Simulation summary

When monoclinic Tl2Ti5O11 (space group P2_1/m) is calculated with r2SCAN+U, the bulk modulus is 34 GPa.

When orthorhombic Cs4B5C25 (space group Amm2) is calculated with DFT-r2SCAN, the bulk modulus is 98 GPa.

We ran r2SCAN+rVV10 on hexagonal ordered Ba0.2Ca0.8Te (space group P6_3/mmc) and found that its bulk modulus is 39 GPa.

We ran DFT-r2SCAN on hexagonal Hf5In2B8 (space group P-6m2) and found that its bulk modulus is 181 GPa.

When tetragonal BaIrGe3 (space group I4mm) is calculated with DFT-r2SCAN, the bulk modulus is 90 GPa.

When LiCa3AlAs2Se2 (space group P2/m) is calculated with r2SCAN+rVV10, the bulk modulus is 55 GPa.

We ran r2SCAN+rVV10 on cubic Ba2AgP (space group Fm-3m) and found that its bulk modulus is 39 GPa.

We ran DFT-r2SCAN on trigonal Sc2ZrN3 (space group P-3m1) and found that its bulk modulus is 229 GPa.

When monoclinic LaTaO4 (space group C2/c) is calculated with DFT-r2SCAN, the bulk modulus is 137 GPa.

When monoclinic Mg24CrV5O30 (space group C2/m) is calculated with r2SCAN+U, the bulk modulus is 170 GPa.

When hexagonal Zr2Nb2Mn3Fe3Si2 (space group P-6m2) is calculated with DFT-r2SCAN, the bulk modulus is 143 GPa.

When orthorhombic La3AlTe6 (space group Cmc2_1) is calculated with DFT-r2SCAN, the bulk modulus is 38 GPa.

We ran DFT-r2SCAN on hexagonal LiZnSi (space group P-6m2) and found that its bulk modulus is 65 GPa.

When tetragonal Zn3CoSe4 (space group P-4m2) is calculated with DFT-r2SCAN, the bulk modulus is 65 GPa.

When trigonal Cr2ZrTe4 (space group P31m) is calculated with r2SCAN+rVV10, the bulk modulus is 50 GPa.

We ran DFT-r2SCAN on rhombohedral CrZr6Br12 (space group R-3) and found that its bulk modulus is 18 GPa.

We ran DFT-r2SCAN on Mg3Mn2Ti5N10 (space group P21/m) and found that its bulk modulus is 214 GPa.

We ran DFT-r2SCAN on triclinic BaBi4Ti4O15 (space group P1) and found that its bulk modulus is 95 GPa.

When tetragonal Ta3Ni4Pt2 (space group I4/mmm) is calculated with DFT-r2SCAN, the bulk modulus is 241 GPa.

When In2W2O7 (space group P21/c) is calculated with r2SCAN+U+rVV10, the bulk modulus is 56 GPa.

We ran DFT-r2SCAN on RhPO4 (space group Imma) and found that its bulk modulus is 125 GPa.

When NbPt12Ga3 (space group P4/mmm) is calculated with DFT-r2SCAN, the bulk modulus is 241 GPa.

When Cs4Li4Cu2Ga2Se5S3 (space group C2) is calculated with DFT-r2SCAN, the bulk modulus is 26 GPa.

When orthorhombic Zr35TiNi11BiN12 (space group Pmm2) is calculated with DFT-r2SCAN, the bulk modulus is 161 GPa.

When monoclinic CsSc8Si2Te8 (space group P2/m) is calculated with r2SCAN+rVV10, the bulk modulus is 39 GPa.

We ran DFT-r2SCAN on CoWN2 (space group P63/mmc) and found that its bulk modulus is 288 GPa.

We ran DFT-r2SCAN on orthorhombic W6AlGe (space group Pmma) and found that its bulk modulus is 259 GPa.

When MgScZrN3 (space group C2/m) is calculated with DFT-r2SCAN, the bulk modulus is 199 GPa.

When tetragonal RbGaTe2 (space group I-42d) is calculated with r2SCAN+rVV10, the bulk modulus is 22 GPa.

We ran DFT-r2SCAN on Zr3As3Te (space group I-43m) and found that its bulk modulus is 82 GPa.

We ran DFT-r2SCAN on tetragonal Y4ThN5 (space group I4/m) and found that its bulk modulus is 172 GPa.

We ran DFT-r2SCAN on Sn3Si2O(PO4)6 (space group R-3) and found that its bulk modulus is 62 GPa.